First-principles data

Within GGA-PBEsol, Ta4ZrNbC2N4 (space group Cm) is found to have a density of states within about 0.4 eV of the Fermi energy of 0.348 states/eV per atom, a G_Hill of 146.3 GPa, a Hill Young's modulus EH of 374.8 GPa, a highest Γ-point phonon frequency of the simulation cell of 732.0 cm⁻¹, an excess enthalpy over a mechanical mixture of Pm Ta2NbCN2 and Pm Ta2ZrCN2 of 1.657 meV per atom and a ν (Hill average) of 0.281.